First-principles data

Task: estimate the DFT-HSE06 result for C₈H₈OS₂ (P2₁, monoclinic).
Answer: theoretical smallest direct band-gap energy Eg,dir 4.82 eV and theoretical energy gap including spin-orbit interaction 4.50 eV

Task: estimate the r2SCAN+U result for Fe2Pt2O7 (Fd-3m).
Answer: rigidity modulus 110 GPa, E 283 GPa, Poisson's coefficient ν 0.29, ρ 8.90 g/cc, bulk modulus (K) 228 GPa and Ranganathan–Ostoja-Starzewski anisotropy index 0.23

Task: estimate the DFT-r2SCAN result for Ba₆Pd₂Zn intermetallic (P3̄1m, trigonal).
Answer: minimum barium–palladium bond distance d_min 3.18 Å and minimum barium–zinc bond distance d_min 3.45 Å

Task: estimate the DFT-r2SCAN result for Na₂LuWO₄(PO₄) (Ibca, orthorhombic).
Answer: size of the Lu NMR quadrupolar coupling CQ 634 MHz, highest zero-field quadrupole resonance frequency of the Lu nuclei 125 MHz, main component Vzz of the EFG tensor at W -10.1 ×10²¹ V/m², electric field gradient asymmetry η at the tungsten nucleus 0.97, main component Vzz of the EFG tensor at P 1.49 ×10²¹ V/m² and electric field gradient asymmetry η at the phosphorus nucleus 0.26

Q: What does r2SCAN+rVV10 give for C₁₄H₁₈N₂O (P1̄, triclinic)?
A: The formation energy per atom is -0.12 eV/atom.

Task: estimate the DFT-r2SCAN result for Sc₁₁Pt₄Ga₉ intermetallic (Cmmm, orthorhombic).
Answer: Sc-3d N(EF) per eV per Sc atom 0.60, Pt-5d N(EF) per eV per Pt atom 0.12, Ga-4s N(EF) per eV per Ga atom 0.027 and Ga-4p N(EF) per eV per Ga atom 0.23

Q: What does DFT-r2SCAN give for AsSO5 (P-1)?
A: The elastic constant C44 is 49.1 GPa, the elastic constant C55 is 45.1 GPa, the elastic constant C66 is 15.6 GPa, the elastic constant C14 is 10.9 GPa, the elastic constant C15 is -3.7 GPa and the elastic constant C16 is 8.0 GPa.

Task: estimate the r2SCAN+rVV10 result for Cu₂CdSnTe₃Se (Cm, monoclinic).
Answer: elastic constant C46 -0.2 GPa

Q: What does r2SCAN+rVV10 give for AcTeBr (Pnma, orthorhombic)?
A: The size of the Br NMR quadrupolar coupling CQ is 59.4 MHz and the highest zero-field quadrupole resonance frequency of the Br nuclei is 29.9 MHz.

Task: estimate the DFT-r2SCAN result for rubidium cadmium thorium sulfide (Rb₂CdThS₄) (P2/m, monoclinic).
Answer: r²SCAN energy gap without spin-orbit interaction 2.42 eV

Task: estimate the DFT-r2SCAN result for LaCu₂Au₁₀ intermetallic (Fmmm, orthorhombic).
Answer: N(EF) 0.31 per eV per atom

Task: estimate the DFT-r2SCAN result for ZrTi₃Fe₄ intermetallic (P4/mmm, tetragonal).
Answer: real part of the relative permittivity at 633 nm 3.2 and ε2 at 633 nm 19

Q: What does DFT-r2SCAN give for NbNiCuZn intermetallic (F4̄3m, cubic)?
A: The bulk modulus K is 183 GPa.

Q: What does DFT-r2SCAN give for NbV2Sb (Ama2)?
A: The size of the Sb NMR quadrupolar coupling CQ is 40.2 MHz and the highest zero-field quadrupole resonance frequency of the Sb nuclei is 12.0 MHz.

Q: What does r2SCAN+rVV10 give for Cs₃Sb₂I₆Cl₃ (P3̄m1, trigonal)?
A: The theoretical Eg^dir (with SOC) is 1.56 eV.

Q: What does DFT-r2SCAN give for La₃Au₄Zn₄ intermetallic (Immm, orthorhombic)?
A: The formation energy per atom is -0.68 eV/atom.

Task: estimate the DFT-r2SCAN result for lanthanum scandium iridium germanide (La₂ScIr₄Ge₃) (P4̄m2, tetragonal).
Answer: elastic constant C11 214 GPa, elastic constant C12 120 GPa, elastic constant C13 115 GPa, elastic constant C33 214 GPa, elastic constant C44 49.9 GPa and elastic constant C66 67.7 GPa

Task: estimate the DFT-r2SCAN result for calcium nickel germanide (Ca₂Ni₂Ge₃) (Cmcm, orthorhombic).
Answer: Ca-3d N(EF) per eV per Ca atom 0.27, Ni-3d N(EF) per eV per Ni atom 0.62, Ge-4s N(EF) per eV per Ge atom 0.022 and Ge-4p N(EF) per eV per Ge atom 0.36

Q: What does DFT-r2SCAN give for YIrIn₂ intermetallic (Cmcm, orthorhombic)?
A: The N(EF) is 0.56 per eV per atom.

Q: What does DFT-r2SCAN give for zinc aluminum oxide (ZnAl₁₀O₁₆) (R3m, rhombohedral)?
A: The dE_g/dP is 43.1 meV/GPa, the theoretical ∂Eg/∂(ln V) is -9.13 eV and the bulk modulus (K) is 212 GPa.

Q: What does DFT-r2SCAN give for V3Cr2 (I4/mmm)?
A: The lightness (L*) is 80, the a* coordinate in CIELAB color space is 0.00, the b* value is 1 and the CIELAB chroma C* is 1.

Q: What does DFT-r2SCAN give for CaRuAsF (P4/nmm)?
A: The formation energy per atom is -2.07 eV/atom.

Q: What does DFT-r2SCAN give for Ti5NbIn6 (Immm)?
A: The N(EF) is 0.53 per eV per atom.

Task: estimate the DFT-r2SCAN result for strontium magnesium manganese selenide (SrMg₂MnSe₄) (Cmcm, orthorhombic).
Answer: formation energy per atom -1.47 eV/atom